Calculations on the isolated neutral As–Re diatomic system (minimum-energy electronic state among those found) with scalar-relativistic r²SCAN yield an E_HOMO at R = 0.8 Å of -4.57 eV, an E_HOMO at R = 0.9 Å of -4.64 eV, an E_HOMO at R = 1 Å of -4.70 eV, an E_HOMO at R = 1.1 Å of -4.72 eV, an E_HOMO at R = 1.2 Å of -4.62 eV and an E_HOMO at R = 1.3 Å of -4.58 eV.
With scalar-relativistic r²SCAN, we obtain for an isolated pair of neutral Si and Cu atoms (lowest electronic state found) an E_HOMO at R = 0.5 Å of -6.69 eV, an E_HOMO at R = 0.6 Å of -6.58 eV, an E_HOMO at R = 0.7 Å of -5.92 eV, an E_HOMO at R = 0.8 Å of -5.63 eV, an E_HOMO at R = 0.9 Å of -5.63 eV and an E_HOMO at R = 1 Å of -5.74 eV.
With scalar-relativistic r²SCAN, we obtain for the isolated neutral P–Cr diatomic system (minimum-energy electronic state among those found) an E_HOMO at R = 1.8 Å of -5.12 eV and an E_HOMO at R = 2 Å of -5.26 eV.
Calculations on the isolated neutral Sb–Au diatomic system (minimum-energy electronic state among those found) with scalar-relativistic r²SCAN yield an E_HOMO at R = 0.9 Å of -6.44 eV, an E_HOMO at R = 1 Å of -6.69 eV, an E_HOMO at R = 1.1 Å of -6.04 eV, an E_HOMO at R = 1.2 Å of -5.28 eV, an E_HOMO at R = 1.3 Å of -5.20 eV and an E_HOMO at R = 1.4 Å of -5.66 eV.
Calculations on the isolated neutral In–W diatomic system (minimum-energy electronic state among those found) with scalar-relativistic r²SCAN yield an E_HOMO at R = 1.5 Å of -4.63 eV, an E_HOMO at R = 1.6 Å of -4.53 eV, an E_HOMO at R = 1.8 Å of -4.31 eV, an E_HOMO at R = 2 Å of -4.02 eV, an E_HOMO at R = 2.2 Å of -3.71 eV and an E_HOMO at R = 2.4 Å of -4.03 eV.
Calculations on an isolated pair of neutral Mg and Rb atoms (lowest electronic state found) with scalar-relativistic r²SCAN yield an E_HOMO at R = 1.8 Å of -2.38 eV, an E_HOMO at R = 2 Å of -2.31 eV, an E_HOMO at R = 2.2 Å of -2.20 eV, an E_HOMO at R = 2.4 Å of -2.08 eV, an E_HOMO at R = 2.6 Å of -1.97 eV and an E_HOMO at R = 2.8 Å of -2.41 eV.
With scalar-relativistic r²SCAN, we obtain for the isolated neutral Zr–Pb diatomic system (minimum-energy electronic state among those found) an E_HOMO at R = 0.8 Å of -4.35 eV, an E_HOMO at R = 0.9 Å of -4.32 eV, an E_HOMO at R = 1 Å of -4.31 eV, an E_HOMO at R = 1.1 Å of -4.26 eV, an E_HOMO at R = 1.2 Å of -4.18 eV and an E_HOMO at R = 1.3 Å of -4.12 eV.
With scalar-relativistic r²SCAN, we obtain for an isolated pair of neutral O and Zr atoms (lowest electronic state found) an E_HOMO at R = 0.45 Å of -3.17 eV, an E_HOMO at R = 0.5 Å of -3.00 eV, an E_HOMO at R = 0.6 Å of -3.36 eV, an E_HOMO at R = 0.7 Å of -3.12 eV, an E_HOMO at R = 0.8 Å of -1.90 eV and an E_HOMO at R = 0.9 Å of -2.76 eV.
Calculations on an isolated pair of neutral Ti and W atoms (lowest electronic state found) with scalar-relativistic r²SCAN yield an E_HOMO at R = 1.3 Å of -3.23 eV, an E_HOMO at R = 1.4 Å of -2.80 eV, an E_HOMO at R = 1.5 Å of -3.50 eV, an E_HOMO at R = 1.6 Å of -3.53 eV, an E_HOMO at R = 1.8 Å of -3.86 eV and an E_HOMO at R = 2 Å of -3.72 eV.
Calculations on an isolated pair of neutral Cr and Se atoms (lowest electronic state found) with scalar-relativistic r²SCAN yield an E_HOMO at R = 2 Å of -4.54 eV.
Calculations on the isolated neutral Co–Br diatomic system (minimum-energy electronic state among those found) with scalar-relativistic r²SCAN yield an E_HOMO at R = 2 Å of -4.71 eV.
Calculations on the isolated neutral Sr–Bi diatomic system (minimum-energy electronic state among those found) with scalar-relativistic r²SCAN yield an E_HOMO at R = 2.4 Å of -3.60 eV, an E_HOMO at R = 2.6 Å of -3.70 eV and an E_HOMO at R = 2.8 Å of -3.48 eV.
Calculations on the isolated neutral Xe–Bi diatomic system (minimum-energy electronic state among those found) with scalar-relativistic r²SCAN yield an E_HOMO at R = 0.4 Å of -4.80 eV, an E_HOMO at R = 0.45 Å of -3.90 eV, an E_HOMO at R = 0.5 Å of -4.01 eV, an E_HOMO at R = 0.6 Å of -4.55 eV, an E_HOMO at R = 0.7 Å of -2.30 eV and an E_HOMO at R = 0.8 Å of -3.34 eV.
With scalar-relativistic r²SCAN, we obtain for the isolated neutral Se–In diatomic system (minimum-energy electronic state among those found) (remark: the basis may hold a barely bound electron too tightly) an E_HOMO at R = 0.4 Å of -0.60 eV.
Calculations on the isolated neutral Ga–Ge diatomic system (minimum-energy electronic state among those found) with scalar-relativistic r²SCAN yield an E_HOMO at R = 0.25 Å of -1.10 eV, an E_HOMO at R = 0.3 Å of -1.09 eV, an E_HOMO at R = 0.35 Å of -5.22 eV, an E_HOMO at R = 0.4 Å of -4.06 eV, an E_HOMO at R = 0.45 Å of -4.05 eV and an E_HOMO at R = 0.5 Å of -2.79 eV.
With scalar-relativistic r²SCAN, we obtain for the isolated neutral Cl–As diatomic system (minimum-energy electronic state among those found) an E_HOMO at R = 0.5 Å of -2.40 eV, an E_HOMO at R = 0.6 Å of -3.53 eV, an E_HOMO at R = 0.7 Å of -3.27 eV, an E_HOMO at R = 0.8 Å of -3.28 eV, an E_HOMO at R = 0.9 Å of -3.33 eV and an E_HOMO at R = 1 Å of -3.40 eV.
With scalar-relativistic r²SCAN, we obtain for an isolated pair of neutral Sb and Hg atoms (lowest electronic state found) an E_HOMO at R = 1.5 Å of -5.18 eV, an E_HOMO at R = 1.6 Å of -5.04 eV, an E_HOMO at R = 1.8 Å of -4.83 eV, an E_HOMO at R = 2 Å of -4.67 eV, an E_HOMO at R = 2.2 Å of -4.53 eV and an E_HOMO at R = 2.4 Å of -4.44 eV.
With scalar-relativistic r²SCAN, we obtain for the isolated neutral P–Br diatomic system (minimum-energy electronic state among those found) an E_HOMO at R = 0.2 Å of -4.62 eV, an E_HOMO at R = 0.25 Å of -4.11 eV, an E_HOMO at R = 0.3 Å of -3.76 eV, an E_HOMO at R = 0.35 Å of -4.32 eV, an E_HOMO at R = 0.4 Å of -4.12 eV and an E_HOMO at R = 0.45 Å of -3.90 eV.
With scalar-relativistic r²SCAN, we obtain for the isolated neutral Ne–Os diatomic system (minimum-energy electronic state among those found) an E_HOMO at R = 2 Å of -4.64 eV, an E_HOMO at R = 2.2 Å of -4.67 eV, an E_HOMO at R = 2.4 Å of -4.74 eV, an E_HOMO at R = 2.6 Å of -4.81 eV, an E_HOMO at R = 2.8 Å of -4.88 eV and an E_HOMO at R = 3 Å of -4.93 eV.
With scalar-relativistic r²SCAN, we obtain for the isolated neutral H–Zn diatomic system (minimum-energy electronic state among those found) an E_HOMO at R = 1.2 Å of -4.44 eV, an E_HOMO at R = 1.3 Å of -4.57 eV and an E_HOMO at R = 1.4 Å of -4.69 eV.
Calculations on the isolated neutral Ba–Bi diatomic system (minimum-energy electronic state among those found) with scalar-relativistic r²SCAN yield an E_HOMO at R = 0.9 Å of -3.39 eV, an E_HOMO at R = 1 Å of -3.17 eV, an E_HOMO at R = 1.1 Å of -2.86 eV, an E_HOMO at R = 1.2 Å of -2.77 eV, an E_HOMO at R = 1.3 Å of -2.13 eV and an E_HOMO at R = 1.4 Å of -2.17 eV.
With scalar-relativistic r²SCAN, we obtain for the isolated neutral Ti–Se diatomic system (minimum-energy electronic state among those found) an E_HOMO at R = 0.6 Å of -4.89 eV, an E_HOMO at R = 0.7 Å of -5.19 eV, an E_HOMO at R = 0.8 Å of -3.61 eV, an E_HOMO at R = 0.9 Å of -2.42 eV, an E_HOMO at R = 1 Å of -3.30 eV and an E_HOMO at R = 1.1 Å of -3.06 eV.
With scalar-relativistic r²SCAN, we obtain for the isolated neutral Zn–Lu diatomic system (minimum-energy electronic state among those found) an E_HOMO at R = 2.4 Å of -3.69 eV, an E_HOMO at R = 2.6 Å of -3.50 eV and an E_HOMO at R = 2.8 Å of -3.34 eV.
With scalar-relativistic r²SCAN, we obtain for the isolated neutral Ne–Sb diatomic system (minimum-energy electronic state among those found) an E_HOMO at R = 1.1 Å of -3.94 eV, an E_HOMO at R = 1.2 Å of -3.85 eV, an E_HOMO at R = 1.3 Å of -3.82 eV, an E_HOMO at R = 1.4 Å of -3.83 eV, an E_HOMO at R = 1.5 Å of -3.87 eV and an E_HOMO at R = 1.6 Å of -3.91 eV.